Q: What does HSE06 give for Na2LiSbSe4 [I-4]?
A: The crystallographic density Dx is 3.631 g cm⁻³, the average nearest-neighbour interatomic distance is 2.631 Å, the lattice parameter a is 7.102 Å and the mean bond length between the Sb site and its 4 nearest neighbours is 2.480 Å.

Q: What does r2SCAN+rVV10 give for orthorhombic vanadium telluride (VTe5) [#63]?
A: The crystallographic density Dx is 6.033 g cm⁻³, the average nearest-neighbour interatomic distance is 2.773 Å, the lattice parameter a is 3.909 Å, the lattice parameter b is 14.37 Å, the c-axis lattice parameter is 13.50 Å and the mean bond length between the V site and its 8 nearest neighbours is 2.846 Å.